Computed values

compound	space group	case	method	remark	result
sulfur vacancy in free-standing single-layer 2H-MoS2	-	-	r2SCAN+rVV10 + spin-orbit coupling	such values missed their lab check	transition level above valence band (0/-1) 1.53 eV; transition level below conduction band (0/-1) 0.20 eV; transition level relative to the vacuum level (0/-1) -4.60 eV
the aqueous oxidation of the Si-H bond of Si(NH2)3-H (a cluster model of hydrogen-rich nitride or polysilazane) by peracetic acid	-	3 further explicit waters, etchant at 1 mol/L, multistep oxidation	ωB97M-V/SMD//B3LYP-D4	this method missed its lab check; the change with temperature is unreliable; probably overstates the barrier, as another protonated group would leave first	Gibbs energy barrier at 80 °C (largest rise from the reactants or any minimum reached first) 53.6 kJ/mol; log10 of the Eyring rate per bond in s⁻¹ (80 °C, 1 mol/L of etchant) 4.9
bare Cu(111)	-	reaction C4H10O3P* + H2O → BuPO3H2 + OH* at a full inhibitor layer of butylphosphonic acid (bound by BuPO3H2 → PC4H10O3* + ½ H2; 5.4 per nm²), 1.48 nm² cell	r2SCAN+rVV10	other bonds change too	Bader charge of the reacting H atom at the transition state 0.68 e
α-Al2O3	R-3c	La on Al's site, neutral, La relaxed off the site	r2SCAN	-	on-site force constant of La (softest direction) 15.8 eV/Å²; on-site force constant of La (intermediate direction) 35.8 eV/Å²; on-site force constant of La (stiffest direction) 35.8 eV/Å²